Simulation summary

crystal, symmetry, functional, remark, ΔEf [eV atom⁻¹]
GeC3O8, C2, DFT-PBEsol, -, -1.13
trigonal SiGe5C2, P3m1, DFT (r2SCAN), doubtful: it includes the strain energy of another functional's geometry, 0.51
trigonal Au2CoIn intermetallic, P3m1, SevenNet-l3i5 (machine-learned potential), -, 0.26
BaCdSn2, Amm2, PET-MAD-S 1.6 (machine-learned potential), -, -0.34
cubic tantalum molybdenum carbide Ta3MoC4, Pm-3m, AM05, -, -0.50
rhombohedral Hf2GeSn, R3m, DFT-PBE, -, 0.08
monoclinic vanadium platinum silicide V3PtSi4, Pm, PET-OMat-S (machine-learned potential), -, -0.32
trigonal GeSi7, P3m1, PET-OMat-S (machine-learned potential), -, 0.02
monoclinic Sn2GeSi3N8, Pm, PET-OMat-S (machine-learned potential), -, -0.42
rhombohedral AgMo3 intermetallic, R-3m, PET-OMat-S (machine-learned potential), -, 0.57
monoclinic niobium zirconium oxide NbZrO4, Pc, DFT-PBE, doubtful: it includes the strain energy of another functional's geometry, -2.90
tetragonal magnesium tin titanium oxide Mg2SnTiO6, P4/mmm, DFT-PBE, -, -1.96
trigonal cadmium zinc selenide CdZnSe2, P3m1, DFT-PBEsol, -, -0.59
monoclinic scandium tantalum chloride ScTaCl8, P2, LAK, doubtful: it includes the strain energy of another functional's geometry, -1.95
Cd3SeTe2, I-4m2, DFT-PBE, -, -0.47
tetragonal VNO5, P4/n, PBE+U, -, -1.13